| crystal | theory | remark | reaction energy for dissociation at 0 K [eV] |
|---|---|---|---|
| gas-phase dissociation Ti(MeCp)Cl3⁻ → Ti(MeCp)Cl2⁻ + Cl | ωB97M-V//ωB97X-D3(BJ) | not checked against measurements | 4.28 |
| gas-phase dissociation WF6(NMe3)⁻ (in loosely held pieces) → WF5(NMe3)⁻ + F | ωB97M-V//ωB97X-D3(BJ) | not checked against measurements | 4.79 |
| TeS2⁺(g) dissociating from its rearranged geometry to TeS⁺(g) and S(g) | ωB97M-V//ωB97X-D3(BJ) | not checked against measurements | 2.96 |
| loss of CO⁺ from gaseous Mo(C2H4)(CO)⁺ to leave neutral Mo(C2H4) | ωB97M-V//ωB97X-D3(BJ) | not checked against measurements; a ground state's spin is unsure | 9.04 |